Computed values

Calculations on ZnSb2O6 [P42/mnm] with r²SCAN yield a net spin moment of 0.00 Bohr magnetons per atom.